When the reaction Si-H* + Si2H6 → Si-SiH3* + SiH4 (ligand exchange on a hydrogen-ended surface) on H-saturated Si(100)-2×1 (two H per dimer, one on each Si) (lateral cell size 1.18 nm²) is calculated with transition-state theory on r2SCAN+rVV10 (remark: not checked against measurements), the log10 of the rate constant (s⁻¹) for reaction from the adsorbed state at 300 °C is -6.2 and the log10 of the rate constant (s⁻¹) for reaction from the adsorbed state at 400 °C is -3.4.